Calculated properties

compound; space group; case; functional; remark; result
tetragonal PbTiO3; P4mm; Zr on Ti's site, with the pure elements as reservoirs; HSE06; "a hybrid suits this metal reservoir poorly; not checked against measurements"; "formation energy with Fermi level in mid gap -0.58 eV; most stable charge with Fermi level in mid gap 0.00 e; formation energy with Fermi level at valence band top (charge 0) -0.58 eV"
monoclinic HfO2; -; substitutional magnesium on the hafnium site, Δμ_i = 0 for all elements, relative to the elemental phases; HSE06; "a hybrid suits this metal reservoir poorly; not checked against measurements"; "formation energy with Fermi level in mid gap 4.53 eV; most stable charge with Fermi level in mid gap -2 e; formation energy with Fermi level at valence band top (charge 0) 7.59 eV; formation energy with Fermi level at valence band top (charge -2) 10.21 eV"